Computed values

According to MACE-MPA-0 (machine-learned potential), CaCuIrSi2 (space group I-4m2) has a modulus of rigidity (Hill average) of 48.45 GPa, an E_Hill of 126.5 GPa, an elastic tensor component C11 of 176.7 GPa, an elastic tensor component C12 of 45.65 GPa, an elastic tensor component C13 of 89.25 GPa and an elastic tensor component C33 of 185.9 GPa.